Computed values

Q: What does ωB97X-D3(BJ) give for gaseous Sb(iPr)Cl2⁻ (doublet, anion of: dichloro(isopropyl)antimony)?
A: The Hirshfeld atomic spin population of each Cl is 0.05.